## zinc(II) oxide (ZnO), lithium-silver pair (Li_Zn–Ag_Zn), in its lowest form at each charge
HSE06 hybrid DFT results
remark: not checked against measurements
ε(0/-) − E_v: 0.70 eV
dε(0/-1)/dP, referenced to the VBM: -8 meV/GPa
linear pressure coefficient of E_CBM − ε(0/-1): 24 meV/GPa